Compound, Space group, Method, Compression modulus [GPa]
orthorhombic tantalum vanadium silicide (TaVSi), Imma, PBEsol, 221
Ti2TaMo3, P2/m, PBEsol, 206